Calculated properties

With HSE03, we obtain for the (0001) facet of α-quartz silicon dioxide (7.4 Å thick layer) an electron affinity χ of 4.66 eV. In experiments on SiO2 (amorphous), the electron affinity is 0.9 eV (300 K, approximate).
Calculations on delta-tungsten mononitride (#187) with PBE (remark: doubtful: it includes the strain energy of another functional's geometry) yield a formation energy of -0.08 eV/atom. When it is measured, the formation enthalpy is -24.5 kJ/mol (δ, WC-type, 298 K).
Calculations on the (0001) facet of hexagonal tantalum disilicide (6.6 Å thick layer) with PBEsol (remark: doubtful: it includes the strain energy of another functional's geometry) yield a surface energy per unit area of 2.65 J/m².
Calculations on the (111) facet of VIr3 (#221) (11.0 Å thick layer) with r2SCAN yield a DOS near EF (about ±0.2 eV) of 0.759 states/eV per atom.